[r2SCAN+rVV10] BaTa10W12As4 [P4/mmm]: shear modulus = 80 GPa, Young's modulus = 206 GPa
[r2SCAN+rVV10] Ba2Sr6LaAsS8 [P42/mnm]: shear modulus = 34 GPa, Young's modulus = 84 GPa
[r²SCAN] Sc6Ni14PtSi7 [R3m]: shear modulus = 84 GPa, Young's modulus = 216 GPa
[r²SCAN] AcP [Fm-3m]: shear modulus = 44 GPa, Young's modulus = 110 GPa
[r2SCAN+U] norbergite-type Fe3BO6: shear modulus = 94 GPa, Young's modulus = 244 GPa
[r2SCAN+rVV10] Th4Ge3Bi [Pm-3m]: shear modulus = 50 GPa, Young's modulus = 126 GPa
[r²SCAN] Ca3MgBi2I2 [Cc]: shear modulus = 14 GPa, Young's modulus = 36 GPa
[r2SCAN+rVV10] CsAlWSi2N5 [P1]: shear modulus = 22 GPa, Young's modulus = 54 GPa
[r²SCAN] Sc13Ru7IrPt6Si [P1]: shear modulus = 73 GPa, Young's modulus = 191 GPa
[r²SCAN] PdGa5Al3O14 [Cm]: shear modulus = 84 GPa, Young's modulus = 218 GPa
[r²SCAN] TiMnSi2 [Pbam]: shear modulus = 122 GPa, Young's modulus = 290 GPa
[r²SCAN] Nd2MgHfO6 [P21/c]: shear modulus = 83 GPa, Young's modulus = 211 GPa
[r²SCAN] Ni2SbTe [P-6m2]: shear modulus = 48 GPa, Young's modulus = 126 GPa
[r²SCAN] ZnAl2SnP4 [I-42m]: shear modulus = 47 GPa, Young's modulus = 119 GPa
[r²SCAN] x-Ca2SiO4: shear modulus = 26 GPa, Young's modulus = 70 GPa; vs experiment: Ca2SiO4 (phase not stated): Young's modulus = 140 GPa
[r²SCAN] Cs2HfO3 [Cmcm]: shear modulus = 21 GPa, Young's modulus = 55 GPa
[r²SCAN] La2UO6 [C2/m]: shear modulus = 61 GPa, Young's modulus = 160 GPa
[r²SCAN] La3Co4Si2B2I [I-4m2]: shear modulus = 33 GPa, Young's modulus = 89 GPa
[r2SCAN+U] Li16Ni4SiO4(PO4)7 [P1]: shear modulus = 31 GPa, Young's modulus = 78 GPa
[r²SCAN] Na2AcNiAl21O35 [P-1]: shear modulus = 96 GPa, Young's modulus = 243 GPa
[r²SCAN] Zr2Rh2N [P-3m1]: shear modulus = 64 GPa, Young's modulus = 173 GPa
[r2SCAN+rVV10] ordered Ga0.5Al1.5Te3 [P1]: shear modulus = 20 GPa, Young's modulus = 48 GPa
[r²SCAN] V5GaC2 [Immm]: shear modulus = 114 GPa, Young's modulus = 294 GPa
[r2SCAN+rVV10] HgSb2O6 [P-31m]: shear modulus = 37 GPa, Young's modulus = 101 GPa
[r²SCAN] La8Bi7O28(AsO4) [P2]: shear modulus = 33 GPa, Young's modulus = 91 GPa
[LDA] Sc3Hf4NbN8 [P4/mmm]: shear modulus = 186 GPa, Young's modulus = 458 GPa
[r²SCAN] NiRh3Pt2 [P4/mmm]: shear modulus = 126 GPa, Young's modulus = 326 GPa
[r2SCAN+U] Y2Ni2O7 [Fd-3m]: shear modulus = 117 GPa, Young's modulus = 295 GPa
[r2SCAN+rVV10] HgCd5Te2Se4 [C2]: shear modulus = 14 GPa, Young's modulus = 38 GPa
[r2SCAN+rVV10] SbPO4 [P21/m]: shear modulus = 24 GPa, Young's modulus = 62 GPa
[r²SCAN] Hf2N [R-3m]: shear modulus = 64 GPa, Young's modulus = 172 GPa
[r²SCAN] AlTeI [Pnma]: shear modulus = 9 GPa, Young's modulus = 21 GPa